Compound & Symmetry & Functional & Magnetic moment per atom [Bohr magnetons per atom] \\
\hline
RhTiAs & Pnma, No. 62 & DFT-r2SCAN & 0.00 \\
La5Pb2Sb & Pbam & r²SCAN+rVV10 & 0.19 \\
half-Heusler SnRhNb & - & r²SCAN+rVV10 & 0.00 \\
hexagonal GeSb₄Te₇ & P3̄m1, No. 164 & vdW-DF3-opt2 & 0.00 \\